surface reaction SiH<sub>3</sub>CH<sub>3</sub>* → SiH<sub>2</sub>CH<sub>3</sub>* + H* on silicon-terminated CoSi<sub>2</sub>(111) precovered with 3.6 CO/nm², cell cross-section 1.12 nm^2 by harmonic transition-state theory on optB88-vdW//rev-vdW-DF2 (remark: the same calculation in rev-vdW-DF2 missed its lab check on clean surfaces' barriers; any barrier to entering the layer is left out) => log10 of the reaction probability per collision from the gas (300 °C, if the layer doesn't block it) -4.8
CH<sub>3</sub>CH<sub>2</sub>OH* dissociation into CH<sub>3</sub>CH<sub>2</sub>O* + H* on the Mo(110) surface at an acac coverage of 2.3 nm⁻², 1.75 nm² cell, acac: acetylacetonate by harmonic transition-state theory on optB88-vdW//rev-vdW-DF2 (remark: the same calculation in rev-vdW-DF2 missed its lab check on clean surfaces' barriers; the layer has a lower arrangement that the search missed; the barrier may be too high, as the path starts above the reactants' lowest state; any barrier to entering the layer is left out) => log10 of the reaction probability per collision from the gas (300 °C, if the layer doesn't block it) -0.6
reaction AlCpI2* → AlCpI* + I* on Al-terminated NiAl(100) by harmonic transition-state theory on optB88-vdW//rev-vdW-DF2 (remark: the same calculation in rev-vdW-DF2 missed its lab check on barriers) => log10 of the reaction probability per collision from the gas (300 °C) 0.0
HCHO* → HCO* + H* step on the (0001) facet of Ru precovered with 0.6 p-cymene per nm², 1.59 nm² cell, cymene: p-cymene by harmonic transition-state theory on rev-vdW-DF2 (remark: this method missed its lab check on clean surfaces' barriers; any barrier to entering the layer is left out) => log10 of the reaction probability per collision from the gas (300 °C, if the layer doesn't block it) 0.0
dissociation of adsorbed Co(CO)<sub>3</sub>(NO) into adsorbed Co(CO)<sub>3</sub> and NO on mixed Co/Si-terminated CoSi(100) precovered with 20.5 cobalt atoms per nm², cell cross-section 1.17 nm^2 by harmonic transition-state theory on RPBE//rev-vdW-DF2 (remark: may be too fast, as any rise to the separated fragments isn't counted) => log10 of the reaction probability per collision from the gas (300 °C) 0.0
reaction Rh(acac)(cod)* → Rh(CH3C(O)CHC(CH2)O)(cod)* + H* on Rh(211) precovered with 5.6 CH3 per nm², 1.78 nm² cell, acac: acetylacetonate, cod: 1,5-cyclooctadiene by harmonic transition-state theory on RPBE//rev-vdW-DF2 (remark: may be too fast, as any rise to the separated fragments isn't counted) => log10 of the reaction probability per collision from the gas (300 °C, if the layer doesn't block it) -43.1
reaction ScCp3* → Sc(cyclo[CCHCHCHCH])Cp2* + H* on Al/Sc-terminated Al3Sc(111) precovered with 15.3 Al per nm², cell cross-section 2.03 nm^2 by harmonic transition-state theory on r2SCAN+rVV10//rev-vdW-DF2 (remark: the same calculation in rev-vdW-DF2 missed its lab check on clean surfaces' barriers; the barrier may be too high, as the path starts above the reactants' lowest state; the surface itself rearranges; a lower path, on which other bonds change too, may exist; the barrier may be too low, as DFT didn't follow the whole path; may be too fast, as any rise to the separated fragments isn't counted) => log10 of the reaction probability per collision from the gas (300 °C) -4.2
RuCl2(CO)3* → RuCl(CO)3* + Cl* over RuSi(110) in the CsCl structure type, Ru/Si-terminated, carrying 16.5 Ru/nm², surface cell area 0.97 nm² by harmonic transition-state theory on r2SCAN+rVV10//rev-vdW-DF2 (remark: the same calculation in rev-vdW-DF2 missed its lab check on clean surfaces' barriers; the program warned about an electronic state; no saddle, as the path falls straight to the products; may be too fast, as any rise to the separated fragments isn't counted; further bonds break past the saddle) => log10 of the reaction probability per collision from the gas (300 °C) 0.0
decomposition of SiHCl<sub>3</sub>* to SiHCl<sub>2</sub>* + Cl* on the Ni/Si termination of NiSi(111) in the presence of preadsorbed nickel (7.8 atoms/nm²), cell cross-section 1.16 nm^2 by harmonic transition-state theory on RPBE//rev-vdW-DF2 (remark: only an estimate, as no saddle converged) => log10 of the reaction probability per collision from the gas (300 °C) -1.3
reaction SiH3CH3* → CH3* + SiH3* on Si-terminated PtSi(011) (axes b < a < c) precovered with 5.1 F per nm², cell cross-section 1.58 nm^2 by harmonic transition-state theory on optB88-vdW//rev-vdW-DF2 (remark: the same calculation in rev-vdW-DF2 missed its lab check on clean surfaces' barriers) => log10 of the reaction probability per collision from the gas (300 °C, if the layer doesn't block it) -18.5
reaction Ni(CH2CHCH2)(Cp)* → Ni(CH2CHCH)(Cp)* + H* on Si-terminated NiSi2(111) precovered with 5.2 CH2CHCH2 per nm², cell cross-section 1.15 nm^2 by harmonic transition-state theory on RPBE//rev-vdW-DF2 (remark: the layer has a lower arrangement that the search missed; the surface itself rearranges; counts from the reactant's rearranged layer; the top may be too high, as its layer is in a higher form than the reactant's; the search may have missed a lower arrangement of the layer; may be too fast, as any rise to the separated fragments isn't counted) => log10 of the reaction probability per collision from the gas (300 °C, if the layer doesn't block it) -33.3
the reaction HCOOH* → HCOO* + H* on Ir(211) precovered with 9.1 CO per nm², 1.09 nm² cell by harmonic transition-state theory on RPBE//rev-vdW-DF2 (remark: any barrier to entering the layer is left out) => log10 of the reaction probability per collision from the gas (300 °C, if the layer doesn't block it) -14.2
Si<sub>3</sub>H<sub>8</sub>(ads) → SiH<sub>3</sub>SiH<sub>2</sub>SiH<sub>2</sub>(ads) + H(ads) on Si-terminated tetragonal MoSi<sub>2</sub>(112), CO-precovered at 9.7 nm⁻², cell cross-section 1.24 nm^2 by harmonic transition-state theory on optB88-vdW//rev-vdW-DF2 (remark: the same calculation in rev-vdW-DF2 missed its lab check on clean surfaces' barriers; the layer has a lower arrangement that the search missed; the surface itself rearranges; counts from the reactant's rearranged layer; the top may be too high, as its layer is in a higher form than the reactant's; may include a further rebuilding of the surface; any barrier to entering the layer is left out) => log10 of the reaction probability per collision from the gas (300 °C, if the layer doesn't block it) -14.8
reaction TiCpCl3* → TiCpCl2* + Cl* on Si-terminated C54-TiSi2(111) precovered with 7.3 CH3 per nm², cell cross-section 1.36 nm^2 by harmonic transition-state theory on r2SCAN+rVV10//rev-vdW-DF2 (remark: the same calculation in rev-vdW-DF2 missed its lab check on clean surfaces' barriers; the barrier may be too high, as the path starts above the reactants' lowest state; the surface itself rearranges; counts from the reactant's rearranged layer; the top may be too high, as its layer is in a higher form than the reactant's; may include a further rebuilding of the surface; may be too fast, as any rise to the separated fragments isn't counted) => log10 of the reaction probability per collision from the gas (300 °C, if the layer doesn't block it) -8.7
the reaction AlH2(Me-amd)* → AlH2* + Me-amd* on Cu(111), Me-amd: N,N'-dimethylacetamidinate by harmonic transition-state theory on RPBE//rev-vdW-DF2 (remark: DFT didn't follow the whole path) => log10 of the reaction probability per collision from the gas (300 °C) -15.7
the reaction SiH2Cl2* → SiHCl2* + H* on Si-terminated MnP-type RhSi(011) (axes b < a < c) precovered with 10.1 F per nm², 1.58 nm² cell by harmonic transition-state theory on rev-vdW-DF2 (remark: this method missed its lab check on clean surfaces' barriers; the layer has a lower arrangement that the search missed; the surface itself rearranges; counts from the reactant's rearranged layer; may include a further rebuilding of the surface; any barrier to entering the layer is left out) => log10 of the reaction probability per collision from the gas (300 °C, if the layer doesn't block it) -2.0
surface reaction SiH<sub>2</sub>Cl<sub>2</sub>_ad → SiHCl<sub>2</sub>_ad + H_ad on Si-terminated NbSi<sub>2</sub>(10-12) in the presence of 16.3 coadsorbed F per nm², cell cross-section 1.53 nm^2 by harmonic transition-state theory on r2SCAN+rVV10//rev-vdW-DF2 (remark: the same calculation in rev-vdW-DF2 missed its lab check on clean surfaces' barriers; the layer has a lower arrangement that the search missed; the surface itself rearranges; counts from the reactant's rearranged layer; may include a further rebuilding of the surface; no saddle, and the path may rise further) => log10 of the reaction probability per collision from the gas (300 °C, if the layer doesn't block it) -12.8
dissociation of adsorbed IrCl3 into adsorbed IrCl2 and adsorbed Cl on the Si-terminated (011) surface of IrSi (b < a < c setting) precovered with 7.6 Si per nm², surface cell area 1.57 nm² by harmonic transition-state theory on optB88-vdW//rev-vdW-DF2 (remark: the same calculation in rev-vdW-DF2 missed its lab check on clean surfaces' barriers; no saddle, as the path falls straight to the products; may be too fast, as any rise to the separated fragments isn't counted) => log10 of the reaction probability per collision from the gas (300 °C) 0.0
the reaction WOCl4* → WOCl3* + Cl* on Si-terminated tetragonal WSi2(112) precovered with 5.6 I per nm², 1.24 nm² cell by harmonic transition-state theory on RPBE//rev-vdW-DF2 (remark: the layer has a lower arrangement that the search missed; the barrier may be too high, as the path starts above the reactants' lowest state; the saddle has no imaginary mode on a rigid slab; the surface itself rearranges; the layer rearranges into a higher form than its reference, and a lower one may exist; may include a further rebuilding of the surface; any barrier to entering the layer is left out; may be too fast, as any rise to the separated fragments isn't counted) => log10 of the reaction probability per collision from the gas (300 °C, if the layer doesn't block it) -25.2
the reaction Cu(P(CH3)3)(Cp)* → Cu(Cp)* + P(CH3)3* on Al-terminated θ-CuAl2(001) precovered with 6.0 C2H5 per nm², 1.83 nm² cell by harmonic transition-state theory on optB88-vdW//rev-vdW-DF2 (remark: the same calculation in rev-vdW-DF2 missed its lab check on clean surfaces' barriers; the surface itself rearranges; the layer rearranges into a higher form than its reference, and a lower one may exist; the search may have missed a lower arrangement of the layer; getting through the layer probably has a higher barrier; may be too fast, as any rise to the separated fragments isn't counted) => log10 of the reaction probability per collision from the gas (300 °C, if the layer doesn't block it) -14.9
RhCl(CO)<sub>2</sub>* → Rh(CO)<sub>2</sub>* + Cl* on Al/Rh-terminated RhAl(110) with 5.9 preadsorbed CH<sub>3</sub> per nm², cell cross-section 1.01 nm^2 by harmonic transition-state theory on optB88-vdW//rev-vdW-DF2 (remark: the same calculation in rev-vdW-DF2 missed its lab check on clean surfaces' barriers; any barrier to entering the layer is left out; no saddle, as the path falls straight to the products; may be too fast, as any rise to the separated fragments isn't counted) => log10 of the reaction probability per collision from the gas (300 °C, if the layer doesn't block it) 0.0
the reaction Al(CH3)2Cl* → Al(CH3)Cl* + CH3* on Al-terminated RuAl(100) precovered with 2.5 Me-amd per nm², 1.61 nm² cell, Me-amd: N,N'-dimethylacetamidinate by harmonic transition-state theory on r2SCAN+rVV10//rev-vdW-DF2 (remark: the same calculation in rev-vdW-DF2 missed its lab check on clean surfaces' barriers; the layer rearranges into a higher form than its reference, and a lower one may exist; any barrier to entering the layer is left out; may be too fast, as any rise to the separated fragments isn't counted) => log10 of the reaction probability per collision from the gas (300 °C, if the layer doesn't block it) -1.6
the reaction Al(C2H5)2(EtCp)* → Al(C2H5)(EtCp)* + C2H5* on Al-terminated Ni2Al3(10-11) by harmonic transition-state theory on rev-vdW-DF2 (remark: this method missed its lab check on barriers) => log10 of the reaction probability per collision from the gas (300 °C) 0.0